Calculated properties

With r²SCAN+rVV10, we obtain for the etch step (*N)2(*NH)Si(NH2) + HCl(g) → (*N)2(*NH)SiCl + NH3(g) (HCl replacing NH2) on amorphous Si3N4 with 4.3 NH2 and 4.3 NH per nm² (at the Si that starts bonded to N at 1.71, N at 1.71, N at 1.81 and N at 1.85 Å, whose 1.71 Å bond breaks, 1.16 nm² cell) (remark: one patch of a glass that a learned potential made; one site of one small amorphous model; the saddle covers only a later part of the step; the surface is metastable, as it has a lower form) a change in the cell's outward dipole (at the transition state, from the surface before the step) of -0.23 e Å, a Hirshfeld charge of the reacting Si atom (at the transition state) of 0.51 e, a Hirshfeld charge of the reacting N atom (at the transition state) of -0.20 e, a Hirshfeld charge of the reacting Cl atom (at the transition state) of -0.18 e and a Hirshfeld charge of the reacting H atom (at the transition state) of 0.07 e. Calculations on the band of the antisymmetric deformation of SiH3 bonded to Ge (2 modes per cell) at the reacting site after the step SiH3Cl(g) → SiH3* + Cl* (at the two atoms of one dimer (bare Ge and bare Ge)) on Si(001)-(2×1) slab with the remaining surface sites passivated by hydrogen (2.4 nm² surface cell) with PBEsol (remark: not checked against measurements; the product may have lower forms) yield an infrared intensity (per cell, field normal to the surface) of 1.6 km/mol. Calculations on the reaction HfCl4 → HfCl3* + Cl* at a full inhibitor layer of thiophene (bound by thiophene → C4H4S*; 2.7 per nm²), less one molecule per cell, on clean W(110) (in-plane cell area 1.48 nm², pressure of the gas 10 Pa) with transition-state theory on optB88-vdW//r²SCAN+rVV10 (remark: not checked against measurements; an unconfirmed saddle; with estimated vibrations) yield a Arrhenius activation energy of the reaction from the adsorbed state (250 °C) of 0.76 eV, a log10 of the rate constant of the reaction from the adsorbed state in s⁻¹ (250 °C) of 5.8, a log10 of the reverse rate constant in s⁻¹ (250 °C) of 9.9 and a log10 of the forward rate per site in s⁻¹, ignoring the reverse reaction (250 °C) of 4.1. Calculations on the reaction O-H* + Ti(NMe2)4 → O-Ti(NMe2)3* + HNMe2 (Ti(NMe2)4 = tetrakis(dimethylamido)titanium) on SiOCH model surface of methylated a-SiO₂ (2.8 Si-CH₃/nm², 1.4 OH/nm²) (in-plane cell area 1.45 nm², pressure of the gas 10 Pa) with transition-state theory on rev-vdW-DF2//r²SCAN+rVV10 (remark: this method missed its lab check on sticking probabilities; an upper limit; no saddle was found; one patch of a glass that a learned potential made; the slab may have a lower form) yield a log10 of the reaction probability per collision (250 °C) of 0.0. Calculations on the reaction Ta(NMe2)5 → C10H29N5Ta* + H* (by C-H scission; Ta(NMe2)5 = pentakis(dimethylamido)tantalum) at a full inhibitor layer of acetic acid (bound by AcOH → C2H3O2* + ½ H2; 6.7 per nm²), less one molecule per cell, on clean Cu(111) (in-plane cell area 1.48 nm², pressure of the gas 10 Pa) with transition-state theory on optB88-vdW//r²SCAN+rVV10 (remark: not checked against measurements; the inhibitors move aside, over an unknown barrier; with estimated vibrations) yield a Arrhenius activation energy of the reaction from the adsorbed state (250 °C) of 1.76 eV, a log10 of the rate constant of the reaction from the adsorbed state in s⁻¹ (250 °C) of -2.8, a log10 of the reverse rate constant in s⁻¹ (250 °C) of -1.3 and a log10 of the reaction probability per collision (250 °C) of -13.5. With r²SCAN+rVV10//rev-vdW-DF2, we obtain for OH* → H* + O* on Si-terminated NiSi₂(111) (remark: the same calculation in rev-vdW-DF2 missed its lab check) an activation barrier from the adsorbed reactant of 1.67 eV. With LAK on r²SCAN geometries, we obtain for an O atom (bonded to 3 In and 1 Zn; 3.76 Å from the defect) at an O vacancy holding one H (charge -1; as H on metal; the missing O was bonded to 1 In, 1 Ga and 1 Zn; nearest metals Ga at 1.8 Å, Zn at 2.1 Å, In at 2.3 Å, Zn at 2.9 Å and Zn at 3.2 Å) in underdense amorphous InGaZnO₄ of density 5.24 g/cm³ (remark: such values missed their lab check; a learned potential made the glass; it may ionize in a larger cell; metals trap two of the electrons, and in HSE06 such forms are almost never as stable as charge +1) a quadrupole coupling C_Q of ¹⁷O of 3.57 MHz. With PBEsol ΔSCF on r²SCAN+rVV10 geometries, we obtain for a surface O atom (bonded to H and Al, and to Si of the adsorbate; donating an H bond to O; 0.3 Å above the adsorbate-free surface's top heavy atom) beside intact adsorbed SiF4 on hydroxyl-terminated α-Al₂O₃(0001) at a bridging OH coverage of 15.3 nm⁻² (adsorption density 0.73 nm⁻²) (remark: its lab check passed, but had no case like this; a bond of the surface opens) a core-level O 1s binding energy (from the vacuum level of the adsorbate-free surface, calibrated to one measured line) of 537.13 eV and a core-level O 1s binding-energy shift (relative to the substrate's own line) of 2.79 eV.